We ran GGA-PBEsol on Sr2SSe (space group P4/mmm) and found that its formation energy is -2.13 eV per atom. When magnesium metaborate (space group C2/c) is calculated with r2SCAN meta-GGA, the density is 3.333 g/cm³, the mean distance to the nearest neighbour is 1.549 Å, the lattice constant b is 5.597 Å, the lattice constant c is 4.439 Å, the β of the conventional cell is 108.1 ° and the mean distance from the Mg site to its 4 nearest neighbours is 2.046 Å.